Calculated properties

With PBEsol+DMFT, we obtain for PtNiTa2 (Pmm2) (under 2 GPa pressure) a maximum long-time d-shell magnetic moment in the paramagnetic phase of 0.093 μ_B, a largest unscreened (instantaneous) d-shell local moment of 1.059 μ_B and a quasiparticle mass renormalisation of 1.111.
With PBEsol+DMFT, we obtain for ilmenite-type TiZnO3 (-1% [0001] uniaxial strain) a maximum long-time d-shell magnetic moment in the paramagnetic phase of 0.000 μ_B and a largest unscreened (instantaneous) d-shell local moment of 1.171 μ_B.
With PBEsol+DMFT, we obtain for Ca2Rh3Zn (R-3m) (-1% uniaxial strain along [0001]) a maximum long-time d-shell magnetic moment in the paramagnetic phase of 0.108 μ_B, a largest unscreened (instantaneous) d-shell local moment of 1.081 μ_B and a quasiparticle mass renormalisation of 1.204.
Calculations on Mn2Sc (Fd-3m) with PBEsol+DMFT yield a maximum long-time d-shell magnetic moment in the paramagnetic phase of 0.657 μ_B, a largest unscreened (instantaneous) d-shell local moment of 2.164 μ_B and a quasiparticle mass renormalisation of 1.708.
With PBEsol+DMFT, we obtain for Mo2V2STe7 (P3m1) (+1% uniaxial strain along [0001], other dimensions held) a maximum long-time d-shell magnetic moment in the paramagnetic phase of 0.756 μ_B, a largest unscreened (instantaneous) d-shell local moment of 2.006 μ_B and a quasiparticle mass renormalisation of 1.647.
With PBEsol+DMFT, we obtain for Hf3Ti3CoSeS (P-6) a maximum long-time d-shell magnetic moment in the paramagnetic phase of 0.110 μ_B, a largest unscreened (instantaneous) d-shell local moment of 1.615 μ_B and a quasiparticle mass renormalisation of 1.144.
Calculations on Cu5Co2 (R-3m) with PBEsol+DMFT yield a maximum long-time d-shell magnetic moment in the paramagnetic phase of 0.792 μ_B, a largest unscreened (instantaneous) d-shell local moment of 1.604 μ_B and a quasiparticle mass renormalisation of 1.992.
With PBEsol+DMFT, we obtain for Co2Au3In2Bi (Pmm2) a maximum long-time d-shell magnetic moment in the paramagnetic phase of 1.138 μ_B, a largest unscreened (instantaneous) d-shell local moment of 1.659 μ_B and a quasiparticle mass renormalisation of 3.328.